DFT results

r2SCAN gives a Mg dopant on a Mn site (site 2 of 4) in Mn13Si3 in Pm-3m (1 out of 26) (remark: doubtful: the cells may be in different spin or electronic states, so their differences needn't come from the stated change) a unit cell dimension a of 5.918 angstrom, a mean dopant-site bond length (CN = 8) of 2.653 angstrom and a ΔV/V (per-atom volumes) of 11.10 %. r2SCAN predicts that AlV3Nb2 in R-3m has a mean atomic volume of 15.2 Å³/atom. PET-MAD-S 1.6 (machine-learned potential) gives the (100) surface of FrAgF5 in C2/m (8.9 Å film) a surface energy of 0.15 J/m². LAK gives Pt2Pd3Yb in Cmmm (remark: doubtful: it includes the strain energy of another functional's geometry) a formation energy referenced to the P6/mmm phases of YbPt5 and YbPd5 of -35.50 meV atom⁻¹. SCAN+rVV10 gives In5Al2SiSb6 in P1 (middle pair) (remark: doubtful: it includes the strain energy of another functional's geometry) a defect pairing energy (negative when pairing is favourable) of 0.147 eV. HSE06 gives Sn substituting for P (next to 3 Ga and 1 In) in In4Ga4P3As5 in P3m1 (1 in 9) a calculated largest energy gap near the Fermi level of 0.464 eV and a calculated energy of the lowest unoccupied state relative to the highest occupied state of 0.000 eV. r2SCAN predicts that the (100) surface of Zr6MoAg in C2/m (7.0 Å film) has a mean NN distance of 2.877 angstrom, a film thickness (nucleus to nucleus) of 4.740 angstrom and a shortest interatomic distance of 2.781 angstrom. OFR2 predicts that a Cd dopant on an Ag site in BiAgLa2 in P4/mmm (1 out of 8) has a DOS within ~0.4 eV of EF of 0.893 states/eV per atom. HSE06 gives a two-dimensional crystal of Ge3S2I2 in C2/m (1-layer-thick film) a calculated band gap of 1.69 eV. HSE06 gives a Ga dopant on a Sn site in SnAg2BeS4 in I-42m (1 out of 4) (remark: doubtful: it includes the strain energy of another functional's geometry) an energy of substitution of 0.07 eV. HISS+SOC predicts that a (11-20)-oriented film of CdBaOS (slab thickness of about 8 Å, surface indexed in the ordered cell) has a calculated minimum direct band gap of 3.729 eV. HSE06 gives SnSiC4N8 in P-43m a crystal density of 1.515 g cm⁻³, a mean NN distance of 1.288 angstrom, a unit cell dimension a of 6.955 angstrom, a mean separation ⟨d⟩ between silicon and its 4 closest neighbors of 1.674 angstrom and a mean separation ⟨d⟩ between tin and its 4 closest neighbors of 1.949 angstrom. MS2 predicts that NbTaN in Cm has a DOS within ~0.4 eV of EF of 0.388 states/eV per atom. rMS-RPBEl gives Sn4AuSb3 in Pmn21 a DOS within ~0.4 eV of EF of 0.207 states/eV per atom. LDA gives a neutral Si vacancy in Zr4GaSi in I422 (24-atom cell) a DOS within ~0.4 eV of EF of 0.916 states/eV per atom. SevenNet-l3i5 (machine-learned potential) predicts that neutral interstitial Sr in Al2Cu4HfSr in P-6m2 (supercell size: 32 atoms, reference: pure elements) has a formation enthalpy of 1.69 eV.